DFT results

Crystal, Symmetry, System, Functional, Remark, Result
Fe₅Ge, P3̄m1, "(112̄0) surface, slab: large", RPBE, -, adsorption energy of H by RPBE -0.608 eV
Mn3Ir, P63/mmc, (0001) surface, RPBE, -, adsorption energy of H by RPBE -0.50 eV; adsorption energy of S by RPBE -1.901 eV; adsorption energy of H less that of S by RPBE 1.40 eV
Sc3Ni2, R-3, -, RPBE, −1.00 eV on another face, adsorption energy of H by RPBE -0.74 eV
GaCoFe₃, Cm, "(010) surface, slab: large", RPBE, -, adsorption energy of H by RPBE -0.60 eV; adsorption energy of CH3 by RPBE 0.58 eV; adsorption energy of H less that of CH3 by RPBE -1.18 eV